Simulation summary

SiO$_{2}$/4H-SiC structure (polar faces) after nitridation, Si atom (bonded to 4 O at 1.59 to 1.66 Å; 2.4 Å from the defect's centre; 3.1 Å into the amorphous SiO2 from the interface at the C face (000-1) of 4H-SiC) at an O vacancy (charge +1; spin moment 1 μB; 5.4 Å into the amorphous SiO2 from the interface at the C face (000-1) of 4H-SiC) in a stack by hybrid DFT (HSE06) (remark: one small model of the interface; the carrier is trapped on other atoms nearby) => IAO-derived net atomic charge q(Si) in the ground state 1.80 e
SiO2 on Si3N4, Si atom (bonded to 4 N at 1.65 to 1.80 Å; 2.8 Å from the defect's centre; 3.4 Å into the amorphous Si3N4 from the interface) at interstitial O (charge -2; 3.2 Å into the amorphous Si3N4 from the interface) in a stack by hybrid DFT (HSE06) (remark: one small model of the interface; not converged with the cell's size) => IAO-derived net atomic charge q(Si) in the ground state 1.45 e
HfO$_{2}$/SiO$_{2}$ on strained Si$_{0.75}$Ge$_{0.25}$(001) with the in-plane lattice constant of Si, Si atom (bonded to 3 Si at 2.36 to 2.39 Å and 1 Ge at 2.48 Å; 3.7 Å from the defect's centre; 7.4 Å into the Si0.75Ge0.25 from the Si0.75Ge0.25/SiO2 interface at the channel's upper face) at a Si vacancy (charge -1; spin moment 1 μB; 7.3 Å into the Si0.75Ge0.25 from the Si0.75Ge0.25/SiO2 interface at the channel's upper face) in a stack by hybrid DFT (HSE06) (remark: one small model of the interface; the alloy is an ordered stand-in) => IAO-derived net atomic charge q(Si) in the ground state 0.01 e
SiO$_{2}$-capped Si$_{0.75}$Ge$_{0.25}$(001) pseudomorphically strained to silicon, Si atom (bonded to 1 H at 1.50 Å and 4 O at 1.68 to 1.76 Å; bonded to the added H; 3.3 Å into the amorphous SiO2 from the interface) at interstitial H (charge -1; 4.5 Å into the amorphous SiO2 from the interface) in a stack by hybrid DFT (HSE06) (remark: one small model of the interface; the alloy is an ordered stand-in) => IAO-derived net atomic charge q(Si) in the ground state 1.53 e
SiO$_{2}$ on (110) silicon, Si atom (bonded to 1 H at 1.60 Å, 1 O at 1.61 Å and 2 Si at 2.34 to 2.38 Å; bonded to the added H; 1.0 Å into the Si from the interface) at interstitial H (charge +1; 1.3 Å into the Si from the interface) in a stack by hybrid DFT (HSE06) (remark: one small model of the interface) => IAO-derived net atomic charge q(Si) in the ground state 0.76 e
SiO2 on diamond(111), Si atom (bonded to 4 O at 1.60 to 1.63 Å; 4.6 Å into the amorphous SiO2 from the interface) in a stack by hybrid DFT (HSE06) (remark: one small model of the interface) => IAO-derived net atomic charge q(Si) in the ground state 1.86 e